A15 Nb3Si (space group Pm-3n) by HSE06 => density of states within about 0.4 eV of the Fermi energy 0.911 states/eV per atom
Al$_2$Cu$_3$CoHf$_2$ (space group #156), neutral missing aluminum atom (V$_{\mathrm{Al}}$) (next to 3 Co and 3 Cu), 32-atom simulation cell by r2SCAN => density of states within about 0.4 eV of the Fermi energy 0.524 states/eV per atom